β-Si$_{3}$N$_{4}$(0001) surface with 6.0 NH$_{2}$ groups and 6.0 NH groups per nm², etch step (*N)Si(OH)3 + H2O(g) + H2O(g) → *NH + H2O(g) + Si(OH)4(g) (H2O breaking the last Si-N back bond, with a second H2O as the proton's relay; once the site has reacted with 2 H2O), computational cell spanning 1.50 nm² in the surface plane by RPBE//r2SCAN+rVV10 (remark: not checked against measurements) => simultaneous adsorption energy of both reactant molecules (below zero when bound) -0.50 eV, overall reaction energy (isolated reactants to isolated products) -0.89 eV, reaction energy from separated reactants to adsorbed products -1.06 eV, total desorption energy of the two gaseous products 0.18 eV
amorphous SiO$_{2}$ surface with 1.4 free OH/nm², etch step (*O)2SiF2 + HF(g) + HF(g) → (*O)SiF3 + *OH + HF(g) (HF breaking the Si-O back bond, with a second HF as the proton's relay; once the site has reacted with 1 HF), fourfold-coordinated Si, initially 1.58/1.58 Å from its F neighbors and 1.59/1.61 Å from its O neighbors, 1.59 Å bond dissociates, 1.45 nm² simulation cell by r2SCAN+rVV10 (remark: not checked against measurements; one patch of a glass that a learned potential made; one site of one small amorphous model; the surface is metastable, as it has a lower form) => simultaneous adsorption energy of both reactant molecules (below zero when bound) -1.04 eV